Computed values

According to DFT-LDA, the (11-20) surface of Ti2CN (space group R-3m) (7.5 Å film) has a surface energy of 3.69 J/m2.

According to PBE+D3(BJ), AuCuIn (space group Cmcm, No. 63) (remark: doubtful: it includes the strain energy of another functional's geometry) has a formation energy of -0.05 eV/atom.

According to PET-OMAD-S (machine-learned potential), the neutral Ga vacancy (V_Ga) in In2GaSb3 (space group P3m1, No. 156) (biaxial ε∥ = +2% in (0001) ({111} in cubic indices), 24 atoms/cell, μi from the pure elements) has a formation energy of 2.05 eV.

According to GGA-PBEsol, the neutral Nb vacancy (Vac_Nb) in VTaNbC3 (space group P3m1, No. 156) (24 atoms per supercell) has a density of states within about 0.4 eV of the Fermi level of 0.343 states/eV per atom.

According to GGA-PBEsol, the neutral As vacancy (V_As) in rock salt YAs (32 atoms per supercell) has a mean outward shift of the defect site's first shell of neighbours of 0.052 Å and a largest shift of a host atom of 0.052 Å.

According to HSE06@PBE, the (11-20) face of ordered AlP0.5Sb0.5 (space group P3m1, No. 156) (slab thickness = 18.4 Å) has a calculated smallest direct gap of 1.425 eV.

At the GGA-PBEsol level, the (001) face of ThPd (space group Pnma, No. 62) (slab thickness = 11.6 Å) shows a surface energy of 1.57 J/m2.

At the GGA-PBEsol level, the (11-20) surface of YAuZn4 (space group P6/mmm) (6.6 Å film) shows a calculated band gap of 0.00 eV.

At the GGA-PBE level, the (0001) face of K3P (space group P6_3/mmc, No. 194) (slab thickness = 10.1 Å) shows a surface energy of 0.21 J/m2.

According to PET-OMAD-S (machine-learned potential), In2GaAlN4 (space group Cm) has a formation energy of -0.44 eV/atom.

At the GGA-PBEsol level, neutral In on the P site (In_P) (site 5 of 6) in In2Ga3AlP6 (space group P3m1, No. 156) (36 atoms per supercell) (remark: doubtful) shows a net spin moment of the cell of 0.242 μB and a largest spin moment on one atom of 0.018 μB.

According to PBE+D3(BJ), the (11-20) face of Ga2Al2C3 (space group R-3m, No. 166) (slab thickness = 8.4 Å) has a calculated band gap of 0.85 eV.

At the r2SCAN+D3(BJ) level, ordered GaTe0.5Se0.5 (space group P3m1, No. 156) shows a hole mass (harmonic mean over directions) of 0.202 m_e.

According to AM05, Na2NiO2 (space group Immm, No. 71) has a calculated widest gap near the Fermi level of 0.371 eV and a calculated gap between filled and empty levels of 0.371 eV.

At the SevenNet-0+D3(BJ) (machine-learned potential) level, neutral Se on the S site (Se_S) (site 5 of 5) in ordered WS1.25Se0.75 (space group P1, No. 1) (24 atoms per supercell, pure elements as reference) shows a formation energy of 0.56 eV.

According to r²SCAN, ZnCdGe2As4 (space group I-4, No. 82) has a highest zone-centre vibration of the computed cell of 270.8 cm⁻¹ and an energy of mixing from CdGeAs2 and ZnGeAs2 in the I-42d structure of 10.51 meV/atom.